DFT results

compound	theory	result
isolated Ta adatom at the B-type step (triangular microfacet) on Co(0001)	RPBE	closest Co contact distance at the base of the step 2.35 angstrom; QTAIM charge at the foot of the step 0.77 e; size of the Hirshfeld local spin moment at the step foot 0.81 μ_B
a single W adatom on bare CoSi2(111), ending in a Si-Co-Si trilayer	r2SCAN+rVV10	shortest distance to an Co atom at the transition state of the lowest-barrier hop 2.16 angstrom; adatom height at the transition state of the easiest hop, relative to the clean surface's outermost atom 1.30 angstrom; Bader charge at the saddle point of the lowest-barrier hop 0.23 e; abs(μ<sub>spin</sub>) on the adatom (Hirshfeld, easiest-hop saddle) 1.40 μ_B